Simulation summary

HSE06 run on monoclinic Ca2MnN2 (No. 12) finished: calculated energy gap = 0.65 eV
HSE06 run on monoclinic Cs3LiCr2Cl9 (No. 12) finished: calculated energy gap = 0.54 eV
HSE06 run on trigonal KCdAsF6 (No. 149) finished: calculated energy gap = 5.64 eV
HSE06 run on monoclinic dicesium sodium hexacyanocobaltate (No. 14) finished: calculated energy gap = 6.88 eV
HSE06 run on monoclinic Rb2CoI4 (No. 11) finished: calculated energy gap = 3.38 eV
HSE06 run on trigonal Sr3Au6Sn2Si (No. 164) finished: calculated energy gap = 0.00 eV
r²SCAN+U+rVV10 run on NaTl3Mn2Cl8 (P-3m1) finished: calculated energy gap = 4.07 eV
HSE06 run on orthorhombic C12H8Br2CoN4 (No. 58) finished: calculated energy gap = 2.95 eV